Simulation summary

hcp Ru(0001) / L12 Zr3Al(111) junction, bottom-to-top order, 16:3 surface-cell match, maximum strain 0.4%, 30° twist between close-packed rows of successive crystals by DFT (r2SCAN) (remark: this method missed its lab check; an idealized interface) -> work of adhesion between the lower Ru and the upper Zr3Al 4.34 J/m2